Simulation summary

Au2CdCe (Fm-3m, no. 225) / r2SCAN meta-GGA / atomic volume: 22.5 Å³/atom
CoOTl8 (P4/nmm, no. 129) / r2SCAN meta-GGA / ΔHf: -0.14 eV per atom
NiSeSi (Pca21, no. 29) / r2SCAN+rVV10 / computed energy band gap: 0.22 eV
NaNbO3 (Cmcm, no. 63) / GGA-PBE / ρ: 4.47 g/cm^3 / formation energy ΔEcp relative to the most competing phases: 85 meV atom⁻¹ / E_coh: 5.92 eV per atom [expt.: NaNbO3 (Pbcm): density = 4.57 g/cm³ (theoretical (X-ray) density)]
Sc2RuIn (P4/mmm) / GGA-PBE / incompressibility: 92 GPa
Fe2I6Mo (P-1, no. 2) / r2SCAN+U+rVV10 / atomic volume: 33.9 Å³/atom
Th3C2S2 (R-3m) / r2SCAN+rVV10 / net magnetization: 0.00 μB/atom
U3N2S (P-3m1) / r2SCAN meta-GGA / ΔHf: -1.54 eV per atom
ErMgSn (I4/mmm, no. 139) / GGA-PBE / shear modulus of elasticity: 37 GPa / tensile modulus: 91 GPa
LiO4SrV (Pna21, no. 33) / r2SCAN meta-GGA / atomic volume: 13.6 Å³/atom
BNaNiO3 (C2/c, no. 15) / r2SCAN+U / ΔHf: -2.03 eV per atom
Na4Al3Si3O12Cl (P-43n) / r2SCAN meta-GGA / ρ: 2.31 g/cm^3 / formation energy ΔEcp relative to the most competing phases: -20 meV atom⁻¹ / E_coh: 5.72 eV per atom [expt.: density = 2.3 g/cm³ (sodalite, natural mineral)]